gaseous SeH(NEt2), name: (diethylamido)hydridoselenium by ωB97M-V//ωB97X-D3(BJ) (remark: not checked against measurements; the ion is at best metastable) → adiabatic ionization potential 7.49 eV
gaseous La(NH2)(OEt), name: amido(ethoxo)lanthanum by ωB97M-V//ωB97X-D3(BJ) (remark: not checked against measurements) → adiabatic ionization potential 4.68 eV